Computed values

Compound & System & Functional & Longest intra-adsorbate Al-C bond length [Å] & r_max(C–C), adsorbate-internal bonds [Å] & Aluminum–oxygen bond length in the adsorbate [Å] & Carbon–oxygen bond length in the adsorbate [Å] \\
\hline
Al(acac)(CH3)2 adsorbed on Cu(111) & acac: acetylacetonate & rev-vdW-DF2 & 1.98 & 1.50 & 1.84 & 1.29 \\